Rb4Al5In in Imm2, orthorhombic by HSE06 (remark: doubtful: the cell and its end members may not have kept one structure) -> mixing energy relative to Rb2In3 and Rb2Al3 in the I4/mmm structure 15.35 meV atom⁻¹